First-principles data

## HfCoNiGa (F-43m)
r²SCAN+SOC results
μ_orb of Hf (spins ∥ a): -0.003 μ_B
μ_orb of Co (spins ∥ a): 0.058 μ_B
μ_orb of Ni (spins ∥ a): 0.042 μ_B

## SrBi2O(BO3)2 (P63/m)
r²SCAN+rVV10 results
stiffness coefficient c11: 140 GPa
stiffness coefficient c12: 65.3 GPa
stiffness coefficient c13: 47.2 GPa
stiffness coefficient c33: 141 GPa
stiffness coefficient c44: 38.1 GPa

## Sm5Ru2 (C2/c)
DFT (r2SCAN) results
shortest Sm–Ru distance: 2.75 Å

## Ba3Sr2Al5Sn (P-6m2)
DFT (r2SCAN) results
interband ε2 at 3 eV: 15
interband ε2 at 5 eV: 4.3